DFT results

* Hf₄TiC₅(100) in I4/m, tetragonal, t_film = 14.4 Å: HSE06 work function 3.9 eV
* PdCu₃Ga₃(0001) in P6₃/m, hexagonal, t_film = 4.2 Å: PBEsol work function 4.7 eV
* Ni6Ge2Si in P-62m, (10-10) surface, 22.2 Å film: r2SCAN work function 4.9 eV
* YbFe₂Ge₂(100) in I4/mmm, tetragonal, t_film = 5.8 Å: PBEsol work function 3.9 eV
* theta-TaN in P-6m2, (11-20) surface, 7.3 Å film: PBEsol work function 4.5 eV; vs measured: TaN (phase not stated): work function 4.3 eV (film, approximate, gate metal)
* Mg₂ZrTi(110) in P4mm, tetragonal, t_film = 10.5 Å: PBEsol work function 3.6 eV
* MoPd4 in R-3m, (10-11) surface, 9.5 Å film: PBEsol work function 4.8 eV
* WSeTe, tungsten-site gallium (Ga_W) in a sheet, dopant: Ga, 6.25%: PBEsol work function 4.7 eV
* Sc₄HfAl₂(101̄1) in R3̄m, rhombohedral, t_film = 4.1 Å: r2SCAN+SOC work function 3.4 eV
* CaNbB₄(112̄0) in P6/mmm, hexagonal, t_film = 7.7 Å: r2SCAN+D3(BJ) work function 3.5 eV
* Hf₃TiP₄, (112̄0) slab, roughly 7 Å in thickness, outermost P sites occupied by As: HSE06 work function 4.1 eV
* ZrTaSi(001) in I4/mmm, tetragonal, t_film = 14.6 Å: r2SCAN+SOC work function 3.1 eV
* V₄Cr₂Mn₃(0001) in P3̄m1, trigonal, t_film = 14.9 Å: r2SCAN work function 4.3 eV
* Ta₂Ru(101) in P4/mmm, tetragonal, t_film = 12.1 Å: HSE06 work function 4.2 eV
* CoAuIn(112̄0) in P3m1, trigonal, t_film = 6.7 Å: HSEsol work function 4.5 eV
* Cs2Pt2NiSe4 in Fmmm, (110) surface, 8.5 Å film: HLE16 work function 4.9 eV
* SrCa₂Au₃(101) in P4/mmm, tetragonal, t_film = 6.9 Å: rev-vdW-DF2 work function 3.3 eV
* HfSbSe₄ in C2/m, monoclinic, two-dimensional (2D) nanosheet, number of layers: 2: rVV10 work function 5.9 eV
* Hf2Mo2C3 in C2/m, (001) surface, 15.6 Å film: r2SCAN work function 4.0 eV
* La₈Ag₂Al(010) in C2/m, monoclinic, t_film = 7.7 Å: r2SCAN (remark: doubtful: the cells may differ in a second way, such as a distortion that only some of them made, so their differences needn't come from the stated change) work function 2.9 eV
* Zr₂TiNbN₄(110) in P4mm, tetragonal, t_film = 11.1 Å: vdW-DF3-opt2 work function 3.0 eV
* TiRh2, (010) film, about 8 Å thick: r2SCAN work function 4.4 eV
* CoNi₂(0001) in P3̄m1, trigonal, t_film = 18.0 Å: r2SCAN work function 4.7 eV
* PtAu(100) in Cmmm, orthorhombic, t_film = 9.7 Å: r2SCAN+SOC work function 5.0 eV
* Ca3Sn in P63/mmc, (0001) surface, 11.1 Å film: r2SCAN+D3(BJ) work function 3.1 eV
* TaW₂Mo₂(0001) in R3̄m, rhombohedral, t_film = 9.1 Å: HSE03 work function 4.1 eV
* CuSn₂(111) in Fm3̄m, cubic, t_film = 14.8 Å: PBEsol work function 4.2 eV
* BaInTeO6 in P312, (11-20) surface, 8.2 Å film: MS0 work function 7.1 eV
* PtAl4Ge, (101) film, about 14 Å thick (on the ordered crystal's own axes), with Tl for the outermost Al: r2SCAN work function 3.9 eV
* Sc₂ZrN₂(112̄0) in R3̄m, rhombohedral, t_film = 9.6 Å: HSEsol work function 3.0 eV
* YIrGe(010) in Pnma, orthorhombic, t_film = 6.4 Å: rev-vdW-DF2 work function 4.1 eV
* LaNi2Ga in P63/mmc, (10-10) surface, 3.6 Å film: HSEsol work function 3.0 eV